Within the study of doping limits (r2SCAN+rVV10, against HSE06's band edges), Na2TeO4 (Pbcn) is found to have an n-type Fermi-level limit below E_C of 0.40 eV.

Ga₂SrTe₄ (Cccm, No. 66) was studied in the study of doping limits (r2SCAN, against HSE06's band edges), where its n-type Fermi-level limit below E_C equals -0.41 eV and its p-type doping limit above the VBM equals 0.13 eV.

GaInTe₃ (Cc, No. 9) was studied in the study of doping limits (r2SCAN, against HSE06's band edges), where its n-type Fermi-level limit below E_C equals 0.13 eV and its p-type doping limit above the VBM equals -0.07 eV.

Al₃CuP₂Se₂ (P-4m2, No. 115) was studied in the study of doping limits (r2SCAN, against HSE06's band edges), where its n-type Fermi-level limit below E_C equals 0.78 eV, its p-type doping limit above the VBM equals 0.22 eV and its lower of the n-type and p-type doping limits equals 0.22 eV.

Within the study of doping limits (r2SCAN+rVV10, against HSE06's band edges), Cu₂HgSe₃SnTe (Cm, No. 8) is found to have an n-type Fermi-level limit below E_C of -0.24 eV and a p-type doping limit above the VBM of -0.10 eV.

O₂SeY₂ (P-3m1, No. 164) was studied in the study of doping limits (r2SCAN, against HSE06's band edges), where its n-type Fermi-level limit below E_C equals -0.65 eV and its p-type doping limit above the VBM equals -0.51 eV.

Within the study of doping limits (r2SCAN+rVV10, against HSE06's band edges), AgCuIn₂S₂Te₂ (C2, No. 5) is found to have an n-type Fermi-level limit below E_C of 0.07 eV and a p-type doping limit above the VBM of -0.05 eV.

ordered Mg₀.₅Cd₀.₅O (R-3m, No. 166) was studied in the study of doping limits (r2SCAN, against HSE06's band edges), where its n-type Fermi-level limit below E_C equals -0.32 eV and its p-type doping limit above the VBM equals 0.62 eV.

Within the study of doping limits (r2SCAN, against HSE06's band edges), CaP₃ (C2/m, No. 12) is found to have an n-type Fermi-level limit below E_C of -0.25 eV and a p-type doping limit above the VBM of -0.61 eV.

HfPbS₃ (Pnma, No. 62) was studied in the study of doping limits (r2SCAN, against HSE06's band edges), where its n-type Fermi-level limit below E_C equals 0.04 eV.

ordered Mg₀.₈Cd₀.₂S (R3m, No. 160) was studied in the study of doping limits (r2SCAN, against HSE06's band edges), where its n-type Fermi-level limit below E_C equals -0.092 eV and its p-type doping limit above the VBM equals 0.11 eV.

Bi₄MgTe₇ (P-3m1, No. 164) was studied in the study of doping limits (r2SCAN+rVV10, against HSE06's band edges), where its n-type Fermi-level limit below E_C equals 0.302 eV and its p-type doping limit above the VBM equals 0.31 eV.

BeIn₂N₄Si (I-42m, No. 121) was studied in the study of doping limits (r2SCAN, against HSE06's band edges), where its n-type Fermi-level limit below E_C equals -0.06 eV and its p-type doping limit above the VBM equals 2.41 eV.

Ba3AlSb3 (Cmce) was studied in the study of doping limits (r2SCAN+rVV10, against HSE06's band edges), where its n-type Fermi-level limit below E_C equals -0.183 eV and its p-type doping limit above the VBM equals -0.07 eV.

B₂K₃O₁₂Ta₃ (P-62m, No. 189) was studied in the study of doping limits (r2SCAN, against HSE06's band edges), where its n-type Fermi-level limit below E_C equals -0.14 eV and its p-type doping limit above the VBM equals 1.58 eV.

GaLaTe₂ (P2₁/m, No. 11) was studied in the study of doping limits (r2SCAN+rVV10, against HSE06's band edges), where its n-type Fermi-level limit below E_C equals 0.49 eV and its p-type doping limit above the VBM equals 0.14 eV.

ordered Mg₀.₂Hg₀.₄Cd₀.₄Te (I-4m2, No. 119) was studied in the study of doping limits (r2SCAN+rVV10, against HSE06's band edges), where its n-type Fermi-level limit below E_C equals -0.11 eV and its p-type doping limit above the VBM equals -0.05 eV.

Within the study of doping limits (r2SCAN, against HSE06's band edges), InP is found to have an n-type Fermi-level limit below E_C of -0.95 eV and a p-type doping limit above the VBM of -0.42 eV.

ordered In₀.₇₅Ga₀.₂₅Sb (P-43m, No. 215) was studied in the study of doping limits (r2SCAN+rVV10, against HSE06's band edges), where its n-type Fermi-level limit below E_C equals -0.60 eV, its p-type doping limit above the VBM equals -0.64 eV and its lower of the n-type and p-type doping limits equals -0.64 eV.

Within the study of doping limits (r2SCAN, against HSE06's band edges), K2LiAlP2 (Ibam) is found to have an n-type Fermi-level limit below E_C of 0.40 eV and a p-type doping limit above the VBM of -0.01 eV.

MgO₄SnZn (Imma, No. 74) was studied in the study of doping limits (r2SCAN, against HSE06's band edges), where its n-type Fermi-level limit below E_C equals -0.29 eV, its p-type doping limit above the VBM equals 1.77 eV and its lower of the n-type and p-type doping limits equals -0.29 eV.

Within the study of doping limits (r2SCAN+rVV10, against HSE06's band edges), Dy₂PbTe₄ (P2/m, No. 10) is found to have an n-type Fermi-level limit below E_C of 0.52 eV and a p-type doping limit above the VBM of 0.50 eV.

In₂MgSe₄ (R-3m, No. 166) was studied in the study of doping limits (r2SCAN+rVV10, against HSE06's band edges), where its n-type Fermi-level limit below E_C equals -0.387 eV and its p-type doping limit above the VBM equals 0.88 eV.

Within the study of doping limits (r2SCAN, against HSE06's band edges), AgAlHg₂Te₄ (I-42m, No. 121) is found to have an n-type Fermi-level limit below E_C of -0.029 eV and a p-type doping limit above the VBM of 0.27 eV.